When hexagonal NaSrSb [#194] (uniaxial [1-100] strain of +1%, laterally clamped) is calculated with DFT-PBEsol, the strain energy E$_s$ is 0.412 meV atom⁻¹ and the stress along the uniaxial loading direction (positive for tension) is 0.459 GPa.

When orthorhombic La$_3$TaS$_7$ [#63] (biaxially strained by +3% in the (001) plane, cell otherwise fixed) is calculated with DFT (r2SCAN), the strain energy E$_s$ is 19.22 meV atom⁻¹ and the mean in-plane normal stress in the tension-positive convention is 4.040 GPa.

When triclinic AlGaP$_2$Te$_4$Se$_4$ [#1] (ε_[100] = +0.5%, uniaxial) is calculated with DFT (r2SCAN), the strain energy E$_s$ is 0.107 meV atom⁻¹ and the stress along the uniaxial loading direction (positive for tension) is 0.224 GPa.

We ran EAM (force field) on Zr8Co3Cu [C222] (-0.5% biaxial strain in the (010) plane) and found that its strain energy E$_s$ is 0.573 meV atom⁻¹ and its mean in-plane normal stress in the tension-positive convention is -1.021 GPa.

We ran DFT (r2SCAN) on scheelite-type barium molybdate [#88] (biaxially strained by +3% in the (001) plane, cell otherwise fixed) and found that its strain energy E$_s$ is 11.88 meV atom⁻¹ and its mean in-plane normal stress in the tension-positive convention is 3.811 GPa.

When triclinic ReWCr$_{10}$ [#2] (biaxially strained by +3% in the (001) plane, cell otherwise fixed) is calculated with DFT (r2SCAN) (remark: doubtful), the strain energy E$_s$ is 42.32 meV atom⁻¹.

We ran MACE-MPA-0 (machine-learned potential) on triclinic Ti$_2$Co$_3$NiSiGe$_3$ [#1] (ε_[100] = -1%, uniaxial) and found that its strain energy E$_s$ is 1.096 meV atom⁻¹ and its stress along the uniaxial loading direction (positive for tension) is -2.577 GPa.

We ran DFT-PBEsol on orthorhombic HfSn$_3$O$_8$ [#65] ((100) plane strained biaxially by -1.5%) and found that its strain energy E$_s$ is 9.598 meV atom⁻¹ and its mean in-plane normal stress in the tension-positive convention is -8.223 GPa.

When monoclinic Sc$_6$BC [#10] ((001) plane strained biaxially by +1.6%) is calculated with PET-MAD-S 1.6 (machine-learned potential), the strain energy E$_s$ is 4.817 meV atom⁻¹ and the mean in-plane normal stress in the tension-positive convention is 2.288 GPa.

We ran DFT-PBEsol on trigonal In$_2$Al$_4$P$_5$Sb [#156] ((10-10) plane strained biaxially by +1.5%) and found that its strain energy E$_s$ is 4.306 meV atom⁻¹ and its mean in-plane normal stress in the tension-positive convention is 2.041 GPa.

When triclinic Zn$_2$Ge$_2$PAs$_3$ [#1] (ε_[100] = -2%, uniaxial) is calculated with DFT (r2SCAN), the strain energy E$_s$ is 3.208 meV atom⁻¹ and the stress along the uniaxial loading direction (positive for tension) is -2.298 GPa.

When tetragonal Ir$_3$Pt$_2$Al$_5$ [#123] ((001) plane strained biaxially by +1%) is calculated with OFR2 (remark: doubtful), the strain energy E$_s$ is 1.846 meV atom⁻¹.